Computed values

* Ru (P63/mmc), ordered alloy with Te on 1 of 16 Ru sites, neutral Ru15Te cell of symmetry P-6m2, in tension along [0001], other stresses relaxed: RPBE (remark: not checked against measurements; earlier instabilities weren't tested; the pure host has one before its peak) ideal tensile strength (first maximum of the true stress) 29.6 GPa, engineering strain corresponding to the ideal tensile strength 11.2 %, ideal tensile strength change (σ_alloy − σ_host)/σ_host -25.7 %
* Ru1 Si1 (Pm-3m), in tension along [211], other stresses relaxed: GGA-PBEsol (remark: the same calculation in r2SCAN missed its lab check; in r2SCAN an instability sets in before the peak) ideal tensile strength (first maximum of the true stress) 23.6 GPa
* the Σ17 (410)[001] symmetric tilt grain boundary in fcc Cu, pulled along its normal at 0 K with the lateral lattice held, 54-site bicrystal 3.6 Å across at its narrowest with boundaries 12 Å apart, 450 eV cutoff: r²SCAN (remark: not checked against measurements; usually a few % past an instability) ideal tensile strength (maximum normal stress) 15.0 GPa
* Cd1 Se1 (F-43m), in tension along [110], other stresses relaxed: HSE06 on r²SCAN geometries (remark: the same calculation in r2SCAN missed its lab check) ideal tensile strength estimated at the r2SCAN peak strain 6.35 GPa
* substitutional Bi at the Σ7 (321)[-111] symmetric tilt grain boundary in fcc Au, one Bi atom per 0.32 nm² of boundary, pulled along its normal at 0 K with the lateral lattice held, 44-site bicrystal 5.1 Å across at its narrowest with boundaries 12 Å apart: GGA-PBEsol (remark: not checked against measurements; a rearranged structure's, as its atoms slid first; usually a few % past an instability) ideal tensile strength (maximum normal stress) 10.0 GPa
* Σ3 (111)[1-10] symmetric tilt grain boundary in fluorite NiSi2, pulled along its normal at 0 K with the lateral lattice held, 30-site bicrystal 3.8 Å across at its narrowest with boundaries 16 Å apart, 450 eV cutoff: GGA-PBEsol (remark: not checked against measurements; usually a few % past an instability) ideal tensile strength (maximum normal stress) 13.9 GPa
* InAs (F-43m), under a constant hydrostatic pressure of 8 GPa, in tension along [111], other stresses relaxed, stress and strain counted from the hydrostatic state: r²SCAN (remark: not checked against measurements) ideal tensile strength (first maximum of the true stress) 19.3 GPa, engineering strain corresponding to the ideal tensile strength 25 %
* F1 Li1 (Fm-3m), in tension along [100], other stresses relaxed: r²SCAN (remark: this method missed its lab check; in r2SCAN an instability sets in before the peak) ideal tensile strength (first maximum of the true stress) 7.70 GPa, ideal strength normalized by Young's modulus 0.065
* O2 Ti1 (P4_2/mnm), rutile-type structure, in tension along [100], other stresses relaxed: GGA-PBEsol (remark: the same calculation in r2SCAN missed its lab check; in r2SCAN an instability sets in before the peak) ideal tensile strength (first maximum of the true stress) 32.3 GPa
* BAs (F-43m), in tension along [211], other stresses relaxed: r²SCAN (remark: this method missed its lab check) ideal tensile strength (first maximum of the true stress) 29.8 GPa, ideal strength normalized by Young's modulus 0.094
* As1 Ga1 (F-43m), ordered alloy with Sn on 1 of 8 Ga sites, neutral Ga7SnAs8 cell of symmetry F-43m, in tension along [111], other stresses relaxed: GGA-PBEsol (remark: not checked against measurements; earlier instabilities weren't tested) ideal tensile strength (first maximum of the true stress) 11.0 GPa, engineering strain corresponding to the ideal tensile strength 17.5 %, ideal tensile strength change (σ_alloy − σ_host)/σ_host -14.4 %
* Si3 W5 (I4/mcm), W5Si3-type structure, in tension along [001], other stresses relaxed: r²SCAN (remark: this method missed its lab check; in r2SCAN an instability sets in before the peak) ideal tensile strength (first maximum of the true stress) 32.2 GPa, ideal strength normalized by Young's modulus 0.085
* Si2 W1 (I4/mmm), C11b structure, in tension along [111], other stresses relaxed: r²SCAN (remark: this method missed its lab check; in r2SCAN an instability sets in before the peak) ideal tensile strength (first maximum of the true stress) 42.1 GPa, ideal strength normalized by Young's modulus 0.079
* Al3 Ta1 (I4/mmm), D022 structure, under a constant hydrostatic tension of 2 GPa, in tension along [100], other stresses relaxed, stress and strain counted from the hydrostatic state: RPBE (remark: not checked against measurements; in r2SCAN an instability sets in before the peak) ideal tensile strength (first maximum of the true stress) 18.3 GPa, engineering strain corresponding to the ideal tensile strength 13.8 %
* Ga1 N1 (F-43m), in tension along [110], other stresses relaxed: GGA-PBEsol (remark: the same calculation in r2SCAN missed its lab check) ideal tensile strength (first maximum of the true stress) 32.6 GPa
* defect-free bcc Mo, pulled normal to (332) at 0 K with the lateral lattice held and no shear, in its smallest cell, which allows no slip: r²SCAN (remark: not checked against measurements) ideal tensile strength (maximum normal stress) 45.8 GPa
* Be1 Se1 (F-43m), in tension along [110], other stresses relaxed: r²SCAN (remark: this method missed its lab check) ideal tensile strength (first maximum of the true stress) 15.5 GPa, ideal strength normalized by Young's modulus 0.109
* Si2 Ta1 (P6_222), C40 structure, in tension along [2-1-10], other stresses relaxed: RPBE (remark: the same calculation in r2SCAN missed its lab check) ideal tensile strength (first maximum of the true stress) 26.6 GPa
* Al1 Co1 (Pm-3m), in tension along [110], other stresses relaxed: GGA-PBEsol (remark: the same calculation in r2SCAN missed its lab check; in r2SCAN an instability sets in before the peak) ideal tensile strength (first maximum of the true stress) 38.0 GPa
* Cl1 Na1 (Fm-3m), in tension along [111], other stresses relaxed: GGA-PBEsol (remark: the same calculation in r2SCAN missed its lab check; in r2SCAN an instability sets in before the peak) ideal tensile strength (first maximum of the true stress) 12.3 GPa
* Ge (Fd-3m), ordered alloy with Mg on 1 of 16 Ge sites, neutral Ge15Mg cell of symmetry F-43m, in tension along [111], other stresses relaxed: GGA-PBEsol (remark: not checked against measurements; earlier instabilities weren't tested) ideal tensile strength (first maximum of the true stress) 10.4 GPa, engineering strain corresponding to the ideal tensile strength 17.5 %, ideal tensile strength change (σ_alloy − σ_host)/σ_host -23.2 %
* W (Im-3m), ordered alloy with Si on 1 of 16 W sites, neutral W15Si cell of symmetry Pm-3m, in tension along [100], other stresses relaxed: RPBE (remark: not checked against measurements; earlier instabilities weren't tested) ideal tensile strength (first maximum of the true stress) 22.5 GPa, engineering strain corresponding to the ideal tensile strength 13.6 %, ideal tensile strength change (σ_alloy − σ_host)/σ_host -17.8 %
* N1 Zr1 (Fm-3m), under a constant hydrostatic pressure of 8 GPa, in tension along [111], other stresses relaxed, stress and strain counted from the hydrostatic state: r²SCAN (remark: not checked against measurements; in r2SCAN an instability sets in before the peak) ideal tensile strength (first maximum of the true stress) 105.0 GPa, engineering strain corresponding to the ideal tensile strength 42.5 %
* interstitial O at the (11-21)[1-100] symmetric tilt grain boundary in hcp Ti, one O atom per 0.25 nm² of boundary, pulled along its normal at 0 K with the lateral lattice held, 36-site bicrystal 5.1 Å across at its narrowest with boundaries 13 Å apart: r²SCAN (remark: not checked against measurements; a lower structure of the boundary may exist; the cell's two boundaries interact; the boundary hardly binds this guest, so it's unlikely to reach this coverage; a rearranged structure's, as it gave way in part first, so it may depend much on the loading steps; a magnetic state lies lower at the highest stress; usually a few % past an instability) ideal tensile strength (maximum normal stress) 17.9 GPa
* N1 Ta1 (P-62m), ε-phase structure, in tension along [0001], other stresses relaxed: GGA-PBEsol (remark: the same calculation in r2SCAN missed its lab check; in r2SCAN an instability sets in before the peak) ideal tensile strength (first maximum of the true stress) 78.5 GPa
* Al1 C1 V2 (P6_3/mmc), MAX-phase structure, in tension along [0001], other stresses relaxed: RPBE (remark: the same calculation in r2SCAN missed its lab check) ideal tensile strength (first maximum of the true stress) 29.8 GPa